Simulation summary

Crystal  Symmetry  Case  Method  Remark  Specific surface energy [J/m²]
rhombohedral In3Sc3Te4I4  R3m, no. 160  (02-21) surface plane  r2SCAN+rVV10  -  0.32
orthorhombic Sn2Ge3PI  Fdd2, no. 43  (011) surface plane  r2SCAN meta-GGA  may be polar  0.35
Zn2Mo3O8  P63mc  (0001) surface  r2SCAN meta-GGA  may be polar  1.02
cubic Ga3In2La3O12  Ia-3d, no. 230  (110) surface plane  r2SCAN meta-GGA  -  1.56
Sc3Au3SnGe2  P3m1  (01-12) surface  r2SCAN meta-GGA  -  1.30
monoclinic AuIr9Zr10Ge2Sb8  Cm, no. 8  (001) surface plane  r2SCAN+rVV10  may be polar  1.98
orthorhombic CdCu2SiS4  Pmc2_1, no. 26  (001) surface plane  r2SCAN meta-GGA  -  0.60
tetragonal Rb4O  I4/mmm, no. 139  (114) surface plane  r2SCAN+rVV10  -  0.17
cubic Ru3ThC  Pm-3m, no. 221  (111) surface plane  r2SCAN+rVV10  -  2.46
hexagonal Sc2B2S  P-6m2, no. 187  (11-22) surface plane  r2SCAN meta-GGA  -  1.71
Cs2Au3Br  P-3m1  (11-24) surface  r2SCAN+rVV10  -  0.43
cubic ordered Cd0.25Zn0.75Te  P-43m, no. 215  (210) surface plane  r2SCAN meta-GGA  -  0.39
rhombohedral Ni4Co3Si13As  R3, no. 146  (3-1-24) surface plane, no spin  r2SCAN meta-GGA  -  1.49
CaY2Au6  I4/mmm  (001) surface  r2SCAN meta-GGA  -  1.06
monoclinic Cd2Mg2Te3Se  C2, no. 5  (30-1) surface plane  r2SCAN+rVV10  -  0.45
chalcopyrite BeGeN2  -  (111) surface plane  r2SCAN+rVV10  may be polar  3.12